CoAl (Pm-3m), antisite disorder, long-range order parameter 0.75, where 1 is ordered and 0 random, begun with parallel moments; PBEsol (remark: from only two cells); typical d$_{NN}$(Al–Al) 2.58 Å; typical interatomic distance from aluminum to the closest cobalt atom 2.40 Å; typical d$_{NN}$(Co–Co) 2.50 Å
Ni$_{3}$Al (Pm$\bar{3}$m), randomly located nickel vacancy defects (V_Ni), defect site fraction 2.9/100 overall, 4% on Ni sites, spin-polarized with FM initial guess; PBEsol; typical d$_{NN}$(Al–Al) 3.48 Å; typical interatomic distance from aluminum to the closest nickel atom 2.46 Å; typical d$_{NN}$(Ni–Ni) 2.47 Å
Sc2Al (P63/mmc), randomly placed Sc vacancies, 5.9 per 100 lattice sites, or 9% of the Sc sites; PBEsol (remark: many defects may have changed form on relaxing); typical d$_{NN}$(Al–Al) 3.70 Å; typical interatomic distance from aluminum to the closest scandium atom 2.79 Å; typical d$_{NN}$(Sc–Sc) 3.05 Å